BaSrNi4Si2 (#187) | r2SCAN | real part of the dielectric constant at a wavelength of 633 nm: -1.5 | ε″(633 nm): 11
Ti2IrPt (#65) | r2SCAN | real part of the dielectric constant at a wavelength of 633 nm: 4.1 | ε″(633 nm): 27